S2 V1 in P4_2/mnm; DFT (LDA); near-Fermi-level density of states (DOS, window half-width ≈ 0.2 eV): 0.785 states/eV per atom
Ba1 O3 Ti1 in Amm2; DFT (PBEsol); E − E(P63/mmc): -13.27 meV/atom
B2 Co1 Ni1 in I-4m2; DFT (PBE); volumetric mass density: 7.258 g cm⁻³; average nearest-neighbor distance: 1.935 Å; lattice parameter along the a axis: 2.973 Å; c-axis length: 14.41 Å; average distance from the Ni site to its 7 nearest neighbors: 2.177 Å
Co6 Ir1 in Cmcm; DFT (PBE); magnetic moment: 1.48 Bohr magnetons per atom
Co3 Ni1 in P2/m, under uniaxial strain of +1.5% in the [001] direction; DFT (PBEsol); atomic volume: 10.4 Å^3/atom
Al4P3N in P-43m; PET-MAD-S 1.6 (machine-learned potential); E_f: -0.77 eV/atom
Al2 I2 P2 Zn1 in R3m; DFT (LDA); near-Fermi-level density of states (DOS, window half-width ≈ 0.4 eV): 0.302 states/eV per atom
Cd1 S1 in P6_3mc; DFT (PBE); reciprocal of the direction-averaged inverse hole effective mass: 0.318 m_0 [observed: Cd1 S1 (wurtzite, zincblende): hole mass 0.8 m_e (300 K)]